First-principles data

O at the Σ11 (113)[1-10] symmetric tilt grain boundary in fcc Ir, most stable site, one solute atom per 0.86 nm² by r²SCAN => nearest Ir neighbor distance of the O solute 1.92 Å, Bader charge on the O solute atom -0.81 e, volume of the Voronoi polyhedron around the O solute 14.7 Å³
O at the Ir(111)/TiN(111) coincidence interface with N-terminated TiN, most stable site, solute coverage 1 atom per 1.02 nm², 16:13 coincidence cell, 13.9° rotation, TiN strained 0.8% and 0.8% by r²SCAN (remark: an idealized interface, with no sites tried inside the TiN) => nearest Ir neighbor distance of the O solute 1.97 Å, nearest N neighbor distance of the O solute 2.57 Å, Bader charge on the O solute atom -0.85 e, volume of the Voronoi polyhedron around the O solute 15.0 Å³